When Fe2CoGa [Fm-3m] is calculated with revTPSS, the density of states within about 0.2 eV of the Fermi level is 0.924 states/eV per atom, the mean Fermi velocity is 3.277 10⁵ m/s, the spin polarisation near the Fermi level is -54.09 % and the largest spin moment on one atom is 2.183 μB.

We ran DFT-PBEsol on CoCuAl [I4mm] (remark: doubtful) and found that its density of states within about 0.2 eV of the Fermi level is 0.459 states/eV per atom.

When FePd2PtNi4 [P4mm] (+2.25% strain along the [001] axis, no transverse cell relaxation) is calculated with DFT-r2SCAN, the density of states within about 0.2 eV of the Fermi level is 0.983 states/eV per atom, the spin polarisation near the Fermi level is -68.48 %, the largest spin moment on one atom is 3.279 μB, the energy relative to the unstrained cell is 5.202 meV/atom and the uniaxial stress, positive in tension is 5.752 GPa.

We ran DFT-PBEsol on ordered Si0.5Sn0.5 [Pm-3m] and found that its density of states within about 0.2 eV of the Fermi level is 0.558 states/eV per atom and its mean Fermi velocity is 13.59 10⁵ m/s.

We ran TPSS on rock-salt SiC [Fm-3m] and found that its density of states within about 0.2 eV of the Fermi level is 0.126 states/eV per atom.

When PdSi [P213] is calculated with vdW-DF-C09, the density of states within about 0.2 eV of the Fermi level is 0.299 states/eV per atom.

When CsTiTeSe [Pmm2] is calculated with DFT (LDA), the density of states within about 0.2 eV of the Fermi level is 0.810 states/eV per atom, the mean Fermi velocity is 1.293 10⁵ m/s, the spin polarisation near the Fermi level is 87.66 % and the largest spin moment on one atom is 0.769 μB.

When In3AlN3Sb [Pmm2] is calculated with DFT-PBEsol, the density of states within about 0.2 eV of the Fermi level is 0.160 states/eV per atom.

When CaCu2ZrSn2 [R3m] is calculated with DFT-PBE, the density of states within about 0.2 eV of the Fermi level is 0.206 states/eV per atom.

When Ti4IrCu3 [P4/mmm] is calculated with SCAN, the density of states within about 0.2 eV of the Fermi level is 1.121 states/eV per atom.

When TaZr3N4 [R-3m] is calculated with r²SCAN+rVV10, the density of states within about 0.2 eV of the Fermi level is 0.339 states/eV per atom.

When NiCoN2Cl2 [Amm2] (same cell size and shape as NiZnN2Cl2) is calculated with DFT-r2SCAN, the density of states within about 0.2 eV of the Fermi level is 0.534 states/eV per atom, the spin polarisation near the Fermi level is 13.99 % and the largest spin moment on one atom is 1.800 μB.

When ZrSi2CGe2 [Imm2] is calculated with DFT-r2SCAN (remark: doubtful), the density of states within about 0.2 eV of the Fermi level is 0.275 states/eV per atom.

We ran DFT (LDA) on Se [C2/m] (remark: doubtful) and found that its density of states within about 0.2 eV of the Fermi level is 0.161 states/eV per atom and its mean Fermi velocity is 5.741 10⁵ m/s.

We ran r²SCAN+SOC on rhombohedral Sb (under 3 GPa) (remark: doubtful) and found that its density of states within about 0.2 eV of the Fermi level is 0.111 states/eV per atom.

We ran DFT-PBEsol on CaRe2PAs [P3m1] (under 4 GPa) and found that its density of states within about 0.2 eV of the Fermi level is 0.489 states/eV per atom.

When delta′-NbN (+1.6% (0001) biaxial strain) is calculated with DFT-r2SCAN, the density of states within about 0.2 eV of the Fermi level is 0.192 states/eV per atom, the mean Fermi velocity is 4.665 10⁵ m/s, the energy relative to the unstrained cell is 12.74 meV/atom and the mean in-plane stress, positive in tension is 11.58 GPa.

We ran DFT-PBE on Ta2WPtSi4 [Pm] (+1.5% strain applied along the [010] axis) and found that its density of states within about 0.2 eV of the Fermi level is 0.588 states/eV per atom, its energy relative to the unstrained cell is 0.655 meV/atom and its uniaxial stress, positive in tension is 0.862 GPa.

We ran DFT-PBEsol on B2 RuAl [Pm-3m] (under biaxial strain of +2% in the (111) plane, other dimensions fixed) and found that its density of states within about 0.2 eV of the Fermi level is 0.823 states/eV per atom, its mean Fermi velocity is 5.399 10⁵ m/s, its energy relative to the unstrained cell is 16.58 meV/atom and its mean in-plane stress, positive in tension is 9.545 GPa.

We ran DFT-PBE on CdSnN2 [R3m] and found that its density of states within about 0.2 eV of the Fermi level is 0.160 states/eV per atom and its mean Fermi velocity is 1.896 10⁵ m/s.

We ran DFT-PBE on LiCaGa2 [F-43m] (same cell size and shape as LiCaPb2) and found that its density of states within about 0.2 eV of the Fermi level is 0.737 states/eV per atom and its mean Fermi velocity is 5.577 10⁵ m/s.

When MoReS2Se2 [P-6m2] (+1.5% biaxial strain in the (0001) plane) is calculated with r²SCAN+rVV10, the density of states within about 0.2 eV of the Fermi level is 0.591 states/eV per atom.

We ran DFT (LDA) on Fe4Co [Fmmm] and found that its density of states within about 0.2 eV of the Fermi level is 0.655 states/eV per atom, its spin polarisation near the Fermi level is -21.71 % and its largest spin moment on one atom is 2.595 μB.

When 3R-NbS2 is calculated with PBE+D3(BJ), the density of states within about 0.2 eV of the Fermi level is 0.858 states/eV per atom, the mean Fermi velocity is 2.487 10⁵ m/s, the shear modulus (Hill average) is 31.81 GPa, the Young's modulus (Hill average) is 80.42 GPa, the elastic constant C11 is 185.7 GPa and the elastic constant C12 is 62.92 GPa.

When TiGaSb [Fdd2] (+2.4% (010) biaxial strain) is calculated with DFT (LDA), the density of states within about 0.2 eV of the Fermi level is 0.386 states/eV per atom, the energy relative to the unstrained cell is 11.86 meV/atom and the mean in-plane stress, positive in tension is 4.305 GPa.

We ran DFT-PBE on ZrTaCN [P3m1] and found that its density of states within about 0.2 eV of the Fermi level is 0.218 states/eV per atom and its mean Fermi velocity is 5.326 10⁵ m/s.

We ran rev-vdW-DF2 on Zn2Sb2O5 [P-3m1] (on the lattice of Cd2Sb2O5) (remark: doubtful) and found that its density of states within about 0.2 eV of the Fermi level is 0.045 states/eV per atom.

We ran SCAN on HfTiCN [R3m] and found that its density of states within about 0.2 eV of the Fermi level is 0.291 states/eV per atom and its mean Fermi velocity is 6.758 10⁵ m/s.

We ran DFT-PBEsol on ordered Ga1.5Al0.5NP [Cm] ([010]–[100] shear strain: +0.75%) and found that its density of states within about 0.2 eV of the Fermi level is 0.085 states/eV per atom, its energy relative to the unstrained cell is 0.126 meV/atom and its shear stress is 0.345 GPa.

We ran PBE+D3(BJ) on GeBi2I2 [R-3m] (+2.4% biaxial strain in the (0001) plane, other dimensions held) (remark: doubtful) and found that its density of states within about 0.2 eV of the Fermi level is 0.042 states/eV per atom.

We ran DFT-r2SCAN on Fe2CoPtB2 [Fmm2] and found that its density of states within about 0.2 eV of the Fermi level is 0.478 states/eV per atom, its spin polarisation near the Fermi level is -52.43 % and its largest spin moment on one atom is 2.483 μB.

When Ag2HgSn [F-43m] is calculated with PBE+D3(BJ), the density of states within about 0.2 eV of the Fermi level is 0.400 states/eV per atom and the mean Fermi velocity is 10.16 10⁵ m/s.